Calculated properties

With PBEsol, we obtain for GaPd6Ca2 (C2/m) (+1% axial strain in the [100] direction) a calculated VBM–CBM gap of 0.00 eV.

Calculations on Pb3CoMn2 (Cmmm) with WC yield a calculated VBM–CBM gap of 0.00 eV.

With PBEsol, we obtain for Ca4ZnCu5In2 (Amm2) a calculated VBM–CBM gap of 0.00 eV.

Calculations on ZrP2O6F2 (P-3m1) with DSH yield a calculated VBM–CBM gap of 8.38 eV.

Calculations on VWS3Se (P3m1) (at 2 GPa) with HSE06+D3(BJ) yield a calculated VBM–CBM gap of 0.00 eV.

Calculations on NiCl3 (R-3c) with r2SCAN yield a calculated VBM–CBM gap of 0.00 eV.

Calculations on CsBrF6 (R-3m) (at the lattice parameters of CsClF6) with HSE06 yield a calculated VBM–CBM gap of 5.19 eV.

With r2SCAN+rVV10, we obtain for GeBi2Sb2Te7 (P-3m1) a calculated VBM–CBM gap of 0.52 eV.

With HSE06, we obtain for NiCa2N2 (C2/m) (+1% axial strain in the [010] direction) (remark: doubtful) a calculated VBM–CBM gap of 0.68 eV.

Calculations on Ga4Co5Fe (P4/mmm) (biaxial ε∥ = -0.8%, (100) plane) with PBEsol+DMFT yield a calculated VBM–CBM gap of 0.00 eV.

Calculations on SnWS4 (Cm) with vdW-DF-cx yield a calculated VBM–CBM gap of 0.00 eV.

With PBEsol, we obtain for In2Cu2Rh4BC (I4/mmm) a calculated VBM–CBM gap of 0.00 eV.

With HSE06, we obtain for Mg2VO3 (Immm) (-1% uniaxial strain along [010]) a calculated VBM–CBM gap of 3.29 eV.

With revTPSS, we obtain for BeRbP (P63/mmc) a calculated VBM–CBM gap of 0.88 eV.

Calculations on BaMgSeSO8 (R3) (at 2.5 GPa) with r2SCAN yield a calculated VBM–CBM gap of 5.02 eV.

In experiments on unstrained ZnS (sphalerite, F-43m), the band gap is 3.6 eV. Calculations on ZnS (P3m1) (-2.4% biaxial strain in the (11-20) plane, other dimensions held) with HSE06 yield a calculated VBM–CBM gap of 3.59 eV.

Calculations on SnGeSSe (Pm) ([100]–[001] shear strain: +1.5%) with HSE06 yield a calculated VBM–CBM gap of 0.68 eV.

Experimentally, unstrained MgTe (phase not stated) has a band gap of 3.49 eV. With LC-ωPBE, we obtain for B8 MgTe (+1% axial strain in the [11-20] direction) a calculated VBM–CBM gap of 5.78 eV.

Calculations on NaSnBr3 (P21) with B1WC yield a calculated VBM–CBM gap of 3.09 eV.

In experiments on Al2Se3 (defect wurtzite, P63mc), the band gap is 3.1 eV (300 K). Calculations on Al2Se3 (I41md) with HSE06 yield a calculated VBM–CBM gap of 3.55 eV.

With PBEsol, we obtain for Ni4Ti3 (R-3) a calculated VBM–CBM gap of 0.00 eV.

With PBEsol, we obtain for ZnCd2PbSe4 (Pm) (Pm chemical order, 62% hetero-pairs) a calculated VBM–CBM gap of 0.70 eV.

Calculations on SnSc4Se3 (Cmmm) with r2SCAN+SOC yield a calculated VBM–CBM gap of 0.00 eV.

Calculations on C9H9ClN2O2 (P-1) with HSE06+D3(BJ) yield a calculated VBM–CBM gap of 3.50 eV.